According to r2SCAN+D3(BJ), Bi$_2$Mg$_4$AsPO$_{12}$ (Amm2, no. 38) (remark: doubtful: it includes the strain energy of another functional's geometry) has a mixing energy relative to Mg$_2$BiPO$_6$ and Mg$_2$BiAsO$_6$ in the Cmcm structure of 3.129 meV/atom.